{"formula": "copper indium bromide (CuInBr4)", "sg": "I-4", "xc": "r2SCAN meta-GGA", "bulk modulus K [GPa]": 10}